Task: estimate the RPBE//r²SCAN+rVV10 result for the reaction O-Zr(NMe2)3* + H2O → O-Zr(NMe2)2(OH)* + HNMe2 (co-reactant's ligand exchange; following O-H* + Zr(NMe2)4 → O-Zr(NMe2)3* + HNMe2; the grafted Zr is bonded to two O and one OH of the surface) on hydroxylated m-ZrO<sub>2</sub>(001) with 7.5 bridging OH per nm² (periodic cell with a 1.07 nm² cross section) (remark: not checked against measurements).
Answer: E(pre-reaction complex) − E(surface) − E(gas-phase reactant) -0.12 eV, ΔE<sub>rxn</sub> (separated reactants → separated products) -0.52 eV, ΔE<sub>rxn</sub> (separated reactants → separated products, best site found) -1.78 eV, pre-desorption reaction energy E<sub>rxn</sub> (vs. separated reactants) -0.17 eV and energy cost of releasing the product molecule from the surface into the gas phase -0.35 eV

Task: estimate the rev-vdW-DF2//r²SCAN+rVV10 result for the reaction H2(g) → H* + H* (dissociative adsorption; H goes to the N rest atom and H to the In adatom) at an adatom and the nearest rest atom (bare In and bare N) on clean InN(000-1) surface with indium adatoms in a (2×2) arrangement (1.30 nm² slab cell) (remark: not checked against measurements).
Answer: adsorption energy before reaction, E(adsorbed) − E(separated) -0.09 eV and reaction energy relative to the separated reactants -2.39 eV

Task: estimate the r²SCAN+rVV10 result for the etch step (*N)3Si(NH2) + HCl(g) → (*N)3SiCl + NH3(g) (HCl replacing NH2) on Si<sub>3</sub>N<sub>4</sub> (amorphous, surface NH<sub>2</sub>: 4.3 nm⁻², surface NH: 4.3 nm⁻²) (Si center with Si-N distances of 1.72, 1.75, 1.77 and 1.77 Å before reaction, 1.72 Å bond cleaved, 1.16 nm² simulation cell) (remark: not checked against measurements; a proton is already shared or passed in the adsorbed state; one patch of a glass that a learned potential made; one site of one small amorphous model; the surface is metastable, as it has a lower form).
Answer: E<sub>ads</sub> = E(surface + reactant) − E(surface) − E(reactant) -1.36 eV

Q: What does HSE06-D3(BJ)//r²SCAN+rVV10 with a CCSD(T) cluster correction give for the etch step (*Si)(*SiH)2Si(OH) + HF(g) → (*SiH)2SiF(OH) + *SiH (HF breaking the Si-Si back bond) on Si(110):H (1 H per top Si) (periodic slab with a lateral area of 1.25 nm²) (remark: not checked against measurements)?
A: The E<sub>ads</sub> = E(surface + reactant) − E(surface) − E(reactant) is -0.39 eV and the reaction energy from separated reactants to product is -0.89 eV.

Task: estimate the rev-vdW-DF2//r²SCAN+rVV10 result for the etch step (*Ge)(*GeH)2Ge• + Cl2(g) → (*Ge)(*GeH)2GeCl + Cl(g) (the dangling bond taking Cl from Cl2) on Ge(110):H (1 H per top Ge) (periodic slab with a lateral area of 1.36 nm²) (remark: not checked against measurements; without the halogen atom's spin-orbit coupling).
Answer: E<sub>ads</sub> = E(surface + reactant) − E(surface) − E(reactant) -0.30 eV

Task: estimate the RPBE//r²SCAN+rVV10 result for the reaction Si2H6(g) → SiH3* + SiH3* (dissociative adsorption; SiH3 goes to the Al adatom and SiH3 to the Al rest atom) at an adatom and the nearest rest atom (bare Al and bare Al) on clean (0001) face of AlN in the (2×2) aluminum-adatom phase (periodic cell with a 1.00 nm² cross section) (remark: not checked against measurements).
Answer: E(pre-reaction complex) − E(surface) − E(gas-phase reactant) -0.07 eV

Q: What does r²SCAN+rVV10 give for the reaction O-AlMeCl* + H → O-AlCl* + CH4 (ligand's removal by a hydrogen atom; following O-H* + AlMe2Cl → O-AlMeCl* + CH4; the grafted Al is bonded to one O and one OH of the surface) on (101) face of α-cristobalite (SiO<sub>2</sub>) bearing 4.9 single silanols (≡Si–OH) per square nanometre (periodic cell with a 1.63 nm² cross section) (remark: not checked against measurements)?
A: The E(pre-reaction complex) − E(surface) − E(gas-phase reactant) is -0.07 eV, the ΔE<sub>rxn</sub> (separated reactants → separated products) is -0.91 eV, the pre-desorption reaction energy E<sub>rxn</sub> (vs. separated reactants) is -1.07 eV and the energy cost of releasing the product molecule from the surface into the gas phase is 0.16 eV.

Task: estimate the ωB97M-V//r²SCAN+rVV10 result for the reaction MeOH → OMe* + H* (dissociative adsorption) on GaN(10-10) surface, no adsorbates or surface termination groups (0.99 nm² slab cell) (remark: not checked against measurements).
Answer: adsorption energy before reaction, E(adsorbed) − E(separated) -1.23 eV, reaction energy relative to the separated reactants -2.16 eV and best-site reaction energy, separated reactants to product (best of the sites found) -2.44 eV

Q: What does RPBE//r²SCAN+rVV10 give for the reaction O-Al(iBu)2* + H2O → O-Al(iBu)(OH)* + isobutane (co-reactant's ligand exchange; following O-H* + Al(iBu)3 → O-Al(iBu)2* + isobutane; the grafted Al is bonded to one O and one OH of the surface) on hydroxylated α-Al<sub>2</sub>O<sub>3</sub>(0001) surface with 15.3 nm⁻² of bridging OH (periodic cell with a 1.37 nm² cross section) (remark: not checked against measurements)?
A: The E(pre-reaction complex) − E(surface) − E(gas-phase reactant) is -0.24 eV, the ΔE<sub>rxn</sub> (separated reactants → separated products) is -2.13 eV, the pre-desorption reaction energy E<sub>rxn</sub> (vs. separated reactants) is -1.92 eV and the energy cost of releasing the product molecule from the surface into the gas phase is -0.21 eV.

Q: What does r²SCAN+rVV10 give for the etch step HF(g) → F (on 1 Ga) + H (on 1 Sb) (HF splitting its H-F bond, starting over Ga and Sb) on uncovered GaSb (110) crystal face (periodic slab with a lateral area of 1.58 nm²) (remark: not checked against measurements)?
A: The E<sub>ads</sub> = E(surface + reactant) − E(surface) − E(reactant) is -0.46 eV and the reaction energy from separated reactants to product is -0.46 eV.

Task: estimate the RPBE//r²SCAN+rVV10 result for the etch step (*C)2(*CH)CH + NF2(g) → (*C)2(*CH)C• + NHF2(g) (NF2• taking H) on diamond(100)-(2×1), with one H on each dimer atom (1.01 nm² cell) (remark: not checked against measurements).
Answer: E<sub>ads</sub> = E(surface + reactant) − E(surface) − E(reactant) 0.07 eV and ΔE (separated reactants → separated products) 1.26 eV

Q: What does rev-vdW-DF2//r²SCAN+rVV10 give for the reaction O-H* + Ta(NtBu)(NEt2)3 → O-Ta(NtBu)(NEt2)2* + HNEt2 (first ligand exchange) on amorphous HfO<sub>2</sub> with 6.7×10¹⁴ OH/cm² (1.19 nm² slab cell) (remark: not checked against measurements; one patch of a glass that a learned potential made)?
A: The adsorption energy before reaction, E(adsorbed) − E(separated) is -1.33 eV and the reaction energy ΔE, separated reactants → separated products, at the most favorable site found is -1.72 eV.

Q: What does r²SCAN+rVV10 give for the ligand transfer Cl* + Hacnac → acnac* + HCl (acnac = 4-iminopent-2-en-2-olate), which hands acnac to a top Mg atom (originally bonded to 5 Cl) on (10-14)-oriented MgCl<sub>2</sub> surface (lateral cell area of 1.56 nm²) (remark: not checked against measurements)?
A: The E<sub>ads</sub> of the reactant prior to reaction (more negative = stronger binding) is -1.55 eV, the energy of the adsorbed product state with respect to the separated reactants is 0.06 eV and the energy of reaction from isolated reactants to desorbed products, with the surface in its most stable structure found is 0.09 eV.

Q: What does r²SCAN+rVV10 give for the etch step SF6(g) → F (on 2 Ta) + 4 F (each on 3 Ta) + SF (on 4 Ta) (SF6 breaking its S-F bond) on clean Ta(110) surface (lateral cell area of 1.23 nm²) (remark: not checked against measurements)?
A: The E<sub>ads</sub> of the reactant prior to reaction (more negative = stronger binding) is -0.23 eV and the reaction energy from the separated reactants to the product is -16.53 eV.

Task: estimate the HSE06-D3(BJ)//r²SCAN+rVV10 result for the ligand transfer F* + AlCl(CH3)2 → Cl* + AlF(CH3)2, which hands Cl to a top In atom (originally bonded to 6 F; already with 1 Cl in place of as many F) on (01-12)-oriented InF<sub>3</sub> surface (lateral cell area of 1.17 nm²) (remark: not checked against measurements).
Answer: E<sub>ads</sub> of the reactant prior to reaction (more negative = stronger binding) -2.17 eV

Q: What does HSE06-D3(BJ)//r²SCAN+rVV10 give for the reaction MeOH → OMe* + H* (dissociative adsorption) on bare InP(110) (1.47 nm² cell) (remark: not checked against measurements)?
A: The adsorption energy before reaction, E(adsorbed) − E(separated) is -0.99 eV and the reaction energy relative to the separated reactants is -0.41 eV.